Computed values

lithium scandium indium sulfide (Li2ScInS4) in P222_1 was studied in MACE-MPA-0 (machine-learned potential), where its compression modulus equals 35 GPa. Within vdW-DF-cx, SbCl5 in P6_3/mmc (P = 1.5 GPa) is found to have an effective mass of electrons of 0.39 m_0. Within BEEF-vdW, Al2Cd2SiGeO8F2 in C2 (-1.6% [010] uniaxial strain) is found to have a computed energy gap of 2.91 eV. SnPb3Se2Te2 in P4/mmm was studied in AM05 (remark: doubtful: it includes the strain energy of another functional's geometry), where its formation energy per atom equals -0.44 eV atom⁻¹. potassium lanthanum hafnium oxide (KLaHf2O6) in Amm2 (P = 5 GPa) was studied in HSE06@PBE, where its computed energy gap equals 5.38 eV. Within DFT (PBEsol), In2Al3P5 in R3m is found to have a directionally averaged hole effective mass (harmonic mean) of 0.301 m_0. Within DFT (PBEsol), intermetallic MoPt4Ni3 in I4/mmm (P = 3 GPa) is found to have an average volume per atom of 13.2 Å³ per atom. niobium vanadium chloride (NbVCl6) in Fm-3m was studied in r2SCAN meta-GGA, where its net magnetization equals 0.25 μB/atom. rubidium potassium phosphide (RbKP6) in P4/nbm was studied in DFT (PBEsol) (remark: doubtful), where its directionally averaged hole effective mass (harmonic mean) equals 0.439 m_0. Within HSE06 hybrid DFT, Pb3ZnSTe3 in R3m (on the lattice of Cd3ZnSTe3) (remark: doubtful: a control may not isolate what it is meant to, or may not be quite as described) is found to have a computed direct gap Eg,dir of 0.991 eV, a directionally averaged hole effective mass (harmonic mean) of 0.846 m_0 and a median ħω of optical transitions of 2.735 eV. ruthenium silicide (RuSi) in Fm-3m was studied in GW (G₀W₀@PBEsol) (remark: doubtful), where its Fermi-surface average of vF equals 3.330 10⁵ m/s. intermetallic UV2 in Fd-3m was studied in r2SCAN meta-GGA, where its formation energy per atom equals 0.20 eV atom⁻¹. hafnium tin platinum sulfide (HfSn2PtS8) in P3m1 was studied in rev-vdW-DF2, where its directionally averaged hole effective mass (harmonic mean) equals 2.071 m_0 and its median ħω of optical transitions equals 3.974 eV. Ca2Cu3PdGe2P2 in C2 was studied in r2SCAN meta-GGA, where its mean distance between the copper site and the 4 closest atoms equals 2.420 Å. Fe2CoMn3Ni2 in R3m (on the lattice of Fe2CoPd3Ni2) was studied in DFT (PBEsol) (remark: doubtful), where its net magnetization equals 1.41 μB/atom. intermetallic Hf3RhCo4Ir4 in P2/m was studied in r2SCAN meta-GGA, where its net magnetization equals 0.63 μB/atom.